Calculated properties

Compound  Space group  Method  Result
Nd3AlS6  Cmc21  r²SCAN+rVV10  splitting of the top two valence bands 0.01 eV
C6H7BrO4  #4  r²SCAN+rVV10  convex hull distance ΔE_hull 237 meV atom⁻¹; cohesion energy 4.67 eV atom⁻¹; ρ_calc 2.03 g/cc
Cu3GeSeS3  #8  r²SCAN  Cu 3d partial density of states at the Fermi level per eV per Cu atom 0.67; Ge 4s partial density of states at the Fermi level per eV per Ge atom 0.010; Ge 4p partial density of states at the Fermi level per eV per Ge atom 0.043; Se 4p partial density of states at the Fermi level per eV per Se atom 0.81; S 3p partial density of states at the Fermi level per eV per S atom 0.53
TaFeGe  #189  r²SCAN  total magnetic moment per atom 0.00 μB/atom
Li2AgZnF6  #1  r²SCAN  average on-site plus induced spin moment μs per Ag 1 Bohr magnetons
BaZrSb2  #166  r²SCAN+rVV10  ρλ along the worst axis 74.3 ×10⁻¹⁶ Ω m²
Ca3Au4Ga4  #71  r²SCAN  heat of formation -0.70 eV atom⁻¹
C26H24Br2CoN4O8  #2  r²SCAN+rVV10  n(C 2p) per atom summed over filled states 2.5; occupied C 2p band center relative to the valence band maximum -5.85 eV; n(O 2p) per atom summed over filled states 4.8; occupied O 2p band center relative to the valence band maximum -4.50 eV; n(Br 4p) per atom summed over filled states 5.0; occupied Br 4p band center relative to the valence band maximum -3.22 eV